First-principles data

Crystal	Symmetry	Case	Theory	Work function [eV]
orthorhombic CrFe4 (011) surface	Fmmm	-	r2SCAN	4.4
Sc2Fe3Al	P63/mmc	(11-20) surface	r2SCAN	3.8
Hf3Ge	P42/n	(001) surface	r2SCAN+rVV10	4.3
tetragonal Nb5Cu (103) surface	P4/mmm	-	r2SCAN	4.3
orthorhombic Mn2CoAl2B2 (150) surface	Cmmm	-	r2SCAN	5.1
hexagonal SrAg5 (20-21) surface	P6/mmm	-	r2SCAN	3.4
monoclinic Fe8Co2Ga (201) surface	C2/m	-	r2SCAN	4.1
Fe5Co	Cmmm	(100) surface	r2SCAN	4.9
rhombohedral UHf3N4 (01-15) surface	R-3m	-	r2SCAN	2.7
rhombohedral SnAs3 (10-14) surface	R-3m	-	r2SCAN+rVV10	4.7
orthorhombic Mg3Cu3Ga8 (001) surface	Immm	-	r2SCAN	4.0
orthorhombic CeRuAl (011) surface	Pnma	-	r2SCAN	2.9
cubic TiNbTc2 (221) surface	Fm-3m	-	r2SCAN+rVV10	4.1
rhombohedral In6Sn7 (02-21) surface	R-3m	-	RPBE	3.9
orthorhombic TaReSi (111) surface	Pnma	-	r2SCAN+rVV10	4.5
S-phase MgCuAl2 (010) surface	-	-	r2SCAN	3.6